Calculated properties

With PBEsol, we obtain for Nb4MgC2As (P-6m2, no. 187) an E_f of -0.55 eV atom⁻¹.
Calculations on Sr2Rh2Fe (Immm, no. 71) with PET-OMat-S (machine-learned potential) (remark: not the ground state) yield an E_f of -0.09 eV atom⁻¹.
With SOGGA, we obtain for In2B3NSb4 (R3m) an E_f of 0.47 eV atom⁻¹.
Calculations on NaLi2AcBi2 (P-3m1, no. 164) with r2SCAN yield an E_f of -0.88 eV atom⁻¹.
Calculations on CrAg4 (P-1, no. 2) with PBEsol yield an E_f of 0.25 eV atom⁻¹.
With PET-OMat-S (machine-learned potential), we obtain for Ga4Al3P6As (R3m, no. 160) an E_f of -0.49 eV atom⁻¹.
Calculations on Sc2SnO (P63/mmc) with PBEsol yield an E_f of -1.86 eV atom⁻¹.
With r2SCAN+rVV10, we obtain for Sc4AgNi2Cd (R-3m, no. 166) an E_f of -0.31 eV atom⁻¹.
With MACE-MPA-0 (machine-learned potential), we obtain for InAl5As3Sb3 (P3m1, no. 156) an E_f of -0.25 eV atom⁻¹.
With r2SCAN+D3(BJ), we obtain for HfZrSnS6 (R-3, no. 148) an E_f of -1.41 eV atom⁻¹.
Calculations on CsZn4P3 (R-3m, no. 166) with PBEsol yield an E_f of -0.28 eV atom⁻¹.
With PBEsol, we obtain for ScRu2P2 (I4/mmm, no. 139) an E_f of -1.02 eV atom⁻¹.
Calculations on Sc3TiO (Pm-3m) with SCAN (remark: not the ground state) yield an E_f of -1.27 eV atom⁻¹.
With MACE-MPA-0 (machine-learned potential), we obtain for L12 Cu3Al (Pm-3m, no. 221) an E_f of -0.18 eV atom⁻¹. Experimentally, Cu3Al (phase not stated) has a formation enthalpy of -16.8 kcal/mol, or -0.182 eV/atom (298 K).
With AM05, we obtain for In2CoSn (F-43m, no. 216) (remark: doubtful: it includes the strain energy of another functional's geometry) an E_f of 0.49 eV atom⁻¹.
With PBEsol, we obtain for TiNbCo5Pt (Pmm2, no. 25) an E_f of -0.37 eV atom⁻¹.
With LAK, we obtain for YSc2Te3 (P-3m1, no. 164) (remark: doubtful: it includes the strain energy of another functional's geometry) an E_f of -1.11 eV atom⁻¹.
With LDA, we obtain for NbW3S2Se6 (P-6m2, no. 187) (remark: doubtful: it includes the strain energy of another functional's geometry) an E_f of -0.73 eV atom⁻¹.
With optPBE-vdW, we obtain for Fe3CoPt4 (C2/m, no. 12) (remark: doubtful: it includes the strain energy of another functional's geometry) an E_f of -0.17 eV atom⁻¹.
Calculations on VFe3 (Pm-3n) with LAK (remark: doubtful) yield an E_f of 0.02 eV atom⁻¹.
Calculations on NbCo2Ge (Fm-3m) with RPA@PBEsol (remark: doubtful: it includes the strain energy of another functional's geometry) yield an E_f of -0.17 eV atom⁻¹.
With TM, we obtain for TiIrGe (P-6m2, no. 187) an E_f of -0.78 eV atom⁻¹.
Calculations on V4RhPt (F-43m, no. 216) with PBEsol yield an E_f of -0.28 eV atom⁻¹.
Calculations on NaAgC2N2 (R-3m, no. 166) with LDA yield an E_f of 0.08 eV atom⁻¹.